First-principles data

At the r2SCAN+rVV10 level, RhSiTe₃ in R3̄ shows a magnetic moment of 0.00 μB per atom. According to HSE06, ν-DyBO₃ (remark: 4f levels left out) has a calculated energy gap of 7.26 eV. At the r2SCAN level, intermetallic MnCu in Pnma shows a formation energy of -0.06 eV per atom. According to r2SCAN, the lanthanum nickel silicide LaNi₂Si₅ in P4mm has a crystallographic density Dx of 5.34 g cm⁻³, an E_hull (compound itself excluded from the hull) of 59 meV atom⁻¹, an atomisation energy per atom of 5.06 eV per atom and a density of states at the Fermi level of 0.24 per eV per atom.